formula & system & method & remark & Ni 2p3/2 binding energy (referenced to the Fermi level, calibrated to one measured line) [eV] \\
\hline
pristine (010) facet of Pnma NiSi (smallest lattice constant b) & surface Ni atom (bonded to 4 Si, and to N of the adsorbate; 0.4 Å above the adsorbate-free surface's top heavy atom) beside intact adsorbed Ta(NMe2)5, at a coverage of 0.44/nm² & RPBE ΔSCF on r²SCAN+rVV10 geometries & its lab check passed, but had no case like this; the thin slab distorts; the surface is metastable, as it has a lower form; its calibration, in a metal, may not carry over; at best metastable, as a reacted form is lower & 852.89 \\
pristine Al(111) & Ni atom (in C3NiO3; bonded to 3 C, and to 3 Al of the surface) of the adsorbed product of the step Ni(CO)4 → Ni(CO)3* + CO*, at a coverage of 0.91/nm² & r²SCAN ΔSCF on r²SCAN+rVV10 geometries & its lab check passed, but had no case like this; its calibration, in a metal, may not carry over; the product may have lower forms; less sure for a transition metal in a compound & 854.96 \\
pristine Cu(111) & Ni atom (bonded to 4 C, and to 3 Cu of the surface) of intact adsorbed Ni(CO)4, at a coverage of 1.14/nm² & RPBE ΔSCF on r²SCAN+rVV10 geometries & its lab check passed, but had no case like this; its calibration, in a metal, may not carry over; less sure for a transition metal in a compound & 854.25 \\